DFT results

r²SCAN gives an In atom (bonded to 6 O; to 5 O without the defect; 2.65 Å from the defect) at interstitial H (charge -1; as a hydroxyl; nearest metals In at 2.5 Å, Ga at 2.6 Å, In at 2.6 Å, In at 2.7 Å and In at 3.3 Å) in amorphous indium gallium oxide with an atomic In:Ga ratio of 2:1 (remark: such values missed their lab check, which had only other elements; a learned potential made the glass; metals trap two of the electrons, and in HSE06 such forms are almost never as stable as charge +1) a quadrupole coupling C_Q of ¹¹⁵In of -166 MHz and a field-gradient asymmetry η of 0.47.

LAK on r2SCAN geometries gives an In atom (bonded to 5 O at 2.04 to 2.22 Å) in amorphous indium zinc oxide with an atomic In:Zn ratio of 2:1 (defect-free, quenched sample 7) (remark: such values missed their lab check, which had only other elements; a learned potential made the glass) a quadrupole coupling C_Q of ¹¹⁵In of 174 MHz.